HfSnO4 in P-421m by GGA-PBEsol => atomic volume 12.4 Å3/atom
Tl2SnZn2Te4 in C2/m by r²SCAN => ΔEf -0.38 eV/atom
gamma-MoC in P-6m2, -2% (0001) biaxial strain by TM => atomic volume 10.0 Å3/atom
Y2BiSbSe6 in Pm by GGA-PBEsol => lowest q = 0 optical phonon frequency ν_opt (minus sign if imaginary) 47.03 1/cm
CdAg2ZrS4 in I-4 by r²SCAN => ΔEf -0.87 eV/atom
Ti5In in P4/mmm by N12 => ΔEf -0.06 eV/atom
ZnSiSe3 in R-3 by rVV10 => c33 40.21 GPa, c44 4.35 GPa, highest zone-center phonon frequency of the computed cell 379.8 1/cm, Poisson's ratio νH in the Hill approximation 0.326
GaAl3N2P2 in P3m1, +4.5% biaxial strain in the (0001) plane by GGA-PBEsol => lowest q = 0 optical phonon frequency ν_opt (minus sign if imaginary) 80.83 1/cm
Pd2CuIn in I4/mmm by GGA-PBEsol => bulk modulus B0 164 GPa
Hf3Ta3Sn2 in R32 by r²SCAN => atomic volume 20.1 Å3/atom
Ni2Si3 in P63/mmc by MS2 => calculated band gap 0.00 eV
Cs3RbNa2P2 in P3m1 by HSE (remark: doubtful: it relaxed to a cell whose proportions differ from the given one's by over 8%) => highest zone-center phonon frequency of the computed cell 183.4 1/cm
Zn4AsPN6 in Cm, -1% biaxial strain in the (010) plane by HSE => calculated band gap 3.65 eV
Sr4ZnCdBi4 in Cm, +1.2% biaxial strain in the (001) plane by MACE-MPA-0 (machine-learned potential) => atomic volume 35.0 Å3/atom
Sn3S5Te in P3m1 by r2SCAN+rVV10 => crystal density 4.840 g/cc, average nearest-neighbor distance ⟨dNN⟩ 2.623 Å, unit cell dimension a 3.722 Å, unit-cell parameter c 18.41 Å, Sn-site bond distance averaged over the first neighbor shell 2.590 Å
β-NbNO by r2SCAN+D3(BJ)-ATM (remark: doubtful: it includes the strain energy of another functional's geometry) => ΔEf -2.02 eV/atom